Simulation summary

compound	theory	remark	result
the gas-phase reaction LaEtCl2 → LaCl2 + Et	ωB97M-V//PBE0-D3(BJ)	not checked against measurements	bond dissociation enthalpy at 298 K 279.2 kJ mol⁻¹; ΔG (298 K, 1 bar) 228 kJ mol⁻¹; ΔG (500 K, 1 bar) 191 kJ mol⁻¹; ΔG (700 K, 1 bar) 155 kJ mol⁻¹
gas-phase reaction Sn(OH) → Sn + OH	ωB97M-V//PBE0-D3(BJ)	not checked against measurements; spin-orbit coupling is treated only roughly	bond dissociation enthalpy at 298 K 344.8 kJ mol⁻¹; ΔG (298 K, 1 bar) 317 kJ mol⁻¹; ΔG (500 K, 1 bar) 298 kJ mol⁻¹; ΔG (700 K, 1 bar) 279 kJ mol⁻¹
gas-phase reaction Si(NEtMe)(OMe)3 → Si(OMe)3 + NEtMe	r2SCAN-D4//PBE0-D3(BJ)	not checked against measurements	bond dissociation enthalpy at 298 K 387.9 kJ mol⁻¹
gas-phase reaction Zn(tBu)Cl → ZnCl + tBu	ωB97M-V//PBE0-D3(BJ)	this method missed its lab check; unsure, as CCSD(T) disagrees	bond dissociation enthalpy at 298 K 256.3 kJ mol⁻¹; ΔG (298 K, 1 bar) 201 kJ mol⁻¹; ΔG (500 K, 1 bar) 163 kJ mol⁻¹; ΔG (700 K, 1 bar) 126 kJ mol⁻¹